* W on the Si site at the coincidence interface between tetragonal WSi2(110) and N-terminated TiN(111), energetically preferred site, antisite coverage of one per 0.71 nm², surface unit cells matched 4:9, relative rotation 0.2°, 1.2% and 0.4% strain on TiN: DFT-r2SCAN (remark: an idealized interface, with no sites tried inside the TiN) shortest W-N bond length at the antisite atom 2.27 Å, shortest W-Si bond length at the antisite atom 2.68 Å, d_min(W-W) from the antisite atom 2.69 Å, AIM charge of the W antisite 0.65 e, Hirshfeld spin moment of the W antisite atom 0.00 Bohr magnetons, Voronoi volume at the W antisite site 15.1 Å3